Computed values

W_{Se}^× in W2S3Se (#156) (24-atom supercell, referenced to the pure elements) was studied in LDA (remark: doubtful: it includes the strain energy of another functional's geometry), where its E_f equals 5.97 eV. Within PBE, V_{S}^× in TaMoS2Te2 (#187) (24-atom supercell, referenced to the pure elements) (remark: doubtful: it includes the strain energy of another functional's geometry) is found to have an E_f of 2.82 eV. Within PBE, a neutral B vacancy (next to 5 B and 1 P) in B6P (R-3m) (28-atom cell, P-rich) is found to have an E_f of 4.53 eV. Within PET-OMAD-S+D3(BJ) (machine-learned potential), a neutral W vacancy in WS2 (P63/mmc) (24-atom cell, S-rich) is found to have an E_f of 3.15 eV. Within PBEsol, Cu_{i}^× in β-magnesium silicide (Si-rich case, periodic cell with 24 atoms) is found to have an E_f of 0.69 eV. V_{N}^× in osbornite (titanium nitride) (Ti-rich case, periodic cell with 32 atoms) was studied in SevenNet-0 (machine-learned potential), where its E_f equals -0.90 eV. Within PBE, V_{S}^× in spinel iron chromium sulfide (28-atom supercell, referenced to the pure elements) is found to have an E_f of 2.94 eV. Within LDA, V_{Ba}^× in CsBaSb4 (#6) (36-atom supercell, referenced to the pure elements) (remark: doubtful: it includes the strain energy of another functional's geometry) is found to have an E_f of 3.98 eV. Within WC, V_{O}^× (site 6 of 8) in Sn4Si3GeO16 (#44) (24-atom supercell, referenced to the pure elements) (remark: doubtful: it includes the strain energy of another functional's geometry) is found to have an E_f of 3.89 eV. Mg_{Ti}^× in Mg2TiGeO6 (#146) (40-atom supercell, referenced to the pure elements) was studied in PBE, where its E_f equals 6.45 eV. V_{N}^× (site 2 of 2) in boron nitride (#187) (B-rich case, periodic cell with 48 atoms) was studied in rev-vdW-DF2, where its E_f equals 5.18 eV. V_{Nb}^× in TiNb2MoSi8 (#21) (24-atom supercell, referenced to the pure elements) was studied in AM05 (remark: doubtful: it includes the strain energy of another functional's geometry), where its E_f equals 3.45 eV. Within rSCAN, V_{Co}^× (8-fold site) in Fe2Co3 (#139) (Fe-rich case, periodic cell with 25 atoms) (remark: doubtful: it includes the strain energy of another functional's geometry) is found to have an E_f of 1.85 eV. Within PBEsol, Zr_{Mo}^× in ZrMo2 (#141) (in-plane strain: -0.8% biaxial, plane: (001), cell size: 24 atoms, μ_Zr at the Zr-rich limit) is found to have an E_f of 0.52 eV. Ge_{Zr}^× (8-fold site) in Zr3GeO8 (#121) (24-atom supercell, referenced to the pure elements) was studied in PET-OMat-S (machine-learned potential), where its E_f equals 8.17 eV. Within PBE+D3, a neutral P vacancy (next to 2 Al and 2 Ga) in In2GaAl2P5 (Cm) (30-atom cell, from the pure elements) (remark: doubtful: it includes the strain energy of another functional's geometry) is found to have an E_f of 3.95 eV. Within PBE, a neutral C vacancy (site 2 of 5) in Ge2Si3C5 (P3m1) (40-atom cell, from the pure elements) is found to have an E_f of 1.89 eV. Within PBE, In_{i}^× in zinc blende indium arsenide (#216) (In-rich case, periodic cell with 32 atoms) is found to have an E_f of 2.58 eV. La_{i}^× in LaAsTe (#62) (24-atom supercell, referenced to the pure elements) was studied in PET-MAD-S 1.6 (machine-learned potential), where its E_f equals 1.66 eV. A neutral Cd-on-Zn antisite in Cd2ZnSTe2 (P3m1) (24-atom cell, from the pure elements) was studied in PBE+D3(BJ) (remark: doubtful: it includes the strain energy of another functional's geometry), where its E_f equals 0.20 eV. Within r2SCAN+SOC, V_{Al}^× (site 1 of 3) in TaNbAl6 (#65) (32-atom supercell at -0.75% (010) epitaxial strain ({001} in tetragonal indexing), pure-element chemical potentials) (remark: doubtful: it includes the strain energy of another functional's geometry) is found to have an E_f of 2.29 eV. Within r2SCAN, Ga_{Li}^× in NaTl-type LiGa (Li-rich case, periodic cell with 32 atoms) (remark: doubtful) is found to have an E_f of 2.38 eV. V_{Br}^× in a sheet of Ca2CuO2Br2 (28-atom supercell, referenced to the pure elements) was studied in PBEsol (remark: doubtful), where its E_f equals 2.41 eV. V_{N}^× (site 3 of 4) in GeSi2N4 (#9) (28-atom supercell, referenced to the pure elements) was studied in LDA (remark: doubtful: it includes the strain energy of another functional's geometry), where its E_f equals 5.70 eV. Within revPBE, a neutral As vacancy (site 1 of 5) in In2Al3As5 (Cm) (30-atom cell, from the pure elements) (remark: doubtful: it includes the strain energy of another functional's geometry) is found to have an E_f of 3.59 eV. Ru_{Al}^× in YRu3AlSi (#187) (36-atom supercell, referenced to the pure elements) was studied in PBEsol, where its E_f equals 1.99 eV. Vac_{O}^× (site 3 of 4) in GeTi2VO8 (#35) (24-atom supercell, referenced to the pure elements) was studied in PBE, where its E_f equals 3.72 eV. Within PBE+D3(BJ), Sn_{Cu}^× in NiAs-type SnCu (Cu-rich case, periodic cell with 32 atoms) (remark: doubtful: it includes the strain energy of another functional's geometry) is found to have an E_f of 1.50 eV. H_{i}^× in rock salt hafnium carbide (#225) (Hf-rich case, periodic cell with 32 atoms) was studied in LDA (remark: doubtful: it includes the strain energy of another functional's geometry), where its E_f equals 0.40 eV. Al_{i}^× in GaAl5P6 (#6) (24-atom supercell, referenced to the pure elements) was studied in r2SCAN (remark: doubtful: it includes the strain energy of another functional's geometry), where its E_f equals 4.00 eV. V_{Al}^× in YAP (yttrium orthoaluminate) (40-atom supercell, referenced to the pure elements) was studied in AM05 (remark: doubtful: it includes the strain energy of another functional's geometry), where its E_f equals 12.24 eV. V_{Sn}^× in SnGeSSe (#160) (28-atom supercell, referenced to the pure elements) was studied in PBE (remark: doubtful), where its E_f equals 0.95 eV.